{"compound": "Mn2MoO6", "space_group": "Aea2, orthorhombic", "method": "r2SCAN+U", "density ρ [g/cm³]": 4.52, "energy relative to competing phases [meV/atom]": 133}
{"compound": "Ru2P2Se", "space_group": "P63/mmc, hexagonal", "method": "r2SCAN+rVV10", "density ρ [g/cm³]": 7.27, "energy relative to competing phases [meV/atom]": 285, "atomization energy per atom [eV per atom]": 5.03}